{"formula": "La-Sc-Cu compound LaSc₂Cu₆", "sg": "P6/mmm", "xc": "DFT (r2SCAN)", "permittivity at 633 nm (ε1)": -10, "permittivity at 633 nm (ε2)": 9.4}
{"formula": "vanadium telluride V₃Te₄", "sg": "C2/m", "xc": "DFT (r2SCAN)", "permittivity at 633 nm (ε1)": 9.5, "permittivity at 633 nm (ε2)": 7.6}
{"formula": "Ca-Mg-Cu compound Ca₈Mg₂Cu", "sg": "C2/m", "xc": "DFT (r2SCAN)", "permittivity at 633 nm (ε1)": -8.1, "permittivity at 633 nm (ε2)": 5.3}
{"formula": "Fe-Co-Ir compound FeCoIr₂", "sg": "I4̄m2", "xc": "DFT (r2SCAN)", "permittivity at 633 nm (ε1)": 1.9, "permittivity at 633 nm (ε2)": 41}
{"formula": "samarium telluride Sm₂Te₅", "sg": "Cmcm", "xc": "r²SCAN+rVV10", "permittivity at 633 nm (ε1)": 0.66, "permittivity at 633 nm (ε2)": 3.2}
{"formula": "Y-Rh-Sn compound YRhSn", "sg": "Pnma", "xc": "DFT (r2SCAN)", "permittivity at 633 nm (ε1)": 5.7, "permittivity at 633 nm (ε2)": 13}
{"formula": "Hf3C2O", "sg": "C2/m", "xc": "DFT (r2SCAN)", "permittivity at 633 nm (ε1)": -4.8, "permittivity at 633 nm (ε2)": 7.8}
{"formula": "platinum rhodium telluride PtRhTe₂", "sg": "Amm2", "xc": "DFT (r2SCAN)", "permittivity at 633 nm (ε1)": 2.5, "permittivity at 633 nm (ε2)": 17}
{"formula": "NbAuZn", "sg": "I4mm", "xc": "DFT (r2SCAN)", "permittivity at 633 nm (ε1)": -0.71, "permittivity at 633 nm (ε2)": 18}
{"formula": "Ni-Au-Zn compound NiAuZn", "sg": "P2₁/m", "xc": "DFT (r2SCAN)", "permittivity at 633 nm (ε1)": -2.7, "permittivity at 633 nm (ε2)": 21}
{"formula": "C3 Hf6 N2 O1", "sg": "C2/m", "xc": "DFT (r2SCAN)", "permittivity at 633 nm (ε1)": -7.5, "permittivity at 633 nm (ε2)": 6.5}
{"formula": "rhodium beryllium arsenide Rh₆Be₅As", "sg": "Cmmm", "xc": "DFT (r2SCAN)", "permittivity at 633 nm (ε1)": 1.5, "permittivity at 633 nm (ε2)": 14}
{"formula": "Sr-Pd-Pt compound SrPd₆Pt₆", "sg": "Immm", "xc": "DFT (r2SCAN)", "permittivity at 633 nm (ε1)": -12, "permittivity at 633 nm (ε2)": 18}
{"formula": "Mg-Rh-In compound Mg₂RhIn₂", "sg": "I4₁/amd", "xc": "DFT (r2SCAN)", "permittivity at 633 nm (ε1)": -8.9, "permittivity at 633 nm (ε2)": 17}
{"formula": "copper nickel sulfide CuNiS₂", "sg": "Pmn2₁", "xc": "DFT (r2SCAN)", "permittivity at 633 nm (ε1)": -7.2, "permittivity at 633 nm (ε2)": 18}
{"formula": "Ag-Au-Zn compound AgAu₂Zn₈", "sg": "Immm", "xc": "DFT (r2SCAN)", "permittivity at 633 nm (ε1)": -21, "permittivity at 633 nm (ε2)": 19}
{"formula": "Cu1 Mg3 Pt1 Rh1 Y3", "sg": "P6̄", "xc": "DFT (r2SCAN)", "permittivity at 633 nm (ε1)": -7.4, "permittivity at 633 nm (ε2)": 18}
{"formula": "Ag3 F3 I1", "sg": "C2/m", "xc": "DFT (r2SCAN)", "permittivity at 633 nm (ε1)": 0.21, "permittivity at 633 nm (ε2)": 3.9}
{"formula": "Sr3In3Sn8", "sg": "Immm", "xc": "DFT (r2SCAN)", "permittivity at 633 nm (ε1)": -12, "permittivity at 633 nm (ε2)": 25}
{"formula": "calcium palladium gold antimonide Ca₂Pd₃AuSb₄", "sg": "P4̄m2", "xc": "DFT (r2SCAN)", "permittivity at 633 nm (ε1)": -2.7, "permittivity at 633 nm (ε2)": 7.4}
{"formula": "Ba-Zn-Ga compound BaZn₂Ga₂", "sg": "I4/mmm", "xc": "DFT (r2SCAN)", "permittivity at 633 nm (ε1)": 6.7, "permittivity at 633 nm (ε2)": 17}
{"formula": "Mg3NbPt12", "sg": "P4/mmm", "xc": "DFT (r2SCAN)", "permittivity at 633 nm (ε1)": -6.8, "permittivity at 633 nm (ε2)": 37}
{"formula": "molybdenum manganese gallium nitride MoMn₂GaN", "sg": "P4/mmm", "xc": "DFT (r2SCAN)", "permittivity at 633 nm (ε1)": 5.3, "permittivity at 633 nm (ε2)": 24}
{"formula": "Mn-Ag-Zn compound MnAgZn₄", "sg": "P4/mmm", "xc": "DFT (r2SCAN)", "permittivity at 633 nm (ε1)": -9.3, "permittivity at 633 nm (ε2)": 21}
{"formula": "La-Sc-Ga-Al compound LaScGa₂Al₂", "sg": "P3̄m1", "xc": "DFT (r2SCAN)", "permittivity at 633 nm (ε1)": -1.6, "permittivity at 633 nm (ε2)": 22}
{"formula": "yttrium zirconium tantalum nitride Y₃Zr₂TaN₆", "sg": "C2/m", "xc": "DFT (r2SCAN)", "permittivity at 633 nm (ε1)": -7.5, "permittivity at 633 nm (ε2)": 2.3}
{"formula": "Ca3Cu2Sn4", "sg": "C2/m", "xc": "DFT (r2SCAN)", "permittivity at 633 nm (ε1)": 5.6, "permittivity at 633 nm (ε2)": 19}
{"formula": "iron nickel germanide Fe₄NiGe₂", "sg": "R3̄m", "xc": "DFT (r2SCAN)", "permittivity at 633 nm (ε1)": -1.7, "permittivity at 633 nm (ε2)": 17}
{"formula": "La-Y-Au compound LaY₃Au₄", "sg": "R3̄m", "xc": "DFT (r2SCAN)", "permittivity at 633 nm (ε1)": -4.1, "permittivity at 633 nm (ε2)": 9.7}
{"formula": "LaPd6Al", "sg": "P4/mmm", "xc": "DFT (r2SCAN)", "permittivity at 633 nm (ε1)": 2.3, "permittivity at 633 nm (ε2)": 27}
{"formula": "Sc-Mg-Pd compound ScMgPd", "sg": "I4mm", "xc": "DFT (r2SCAN)", "permittivity at 633 nm (ε1)": -4.1, "permittivity at 633 nm (ε2)": 13}
{"formula": "ZrTiPd", "sg": "I4mm", "xc": "DFT (r2SCAN)", "permittivity at 633 nm (ε1)": -8.0, "permittivity at 633 nm (ε2)": 32}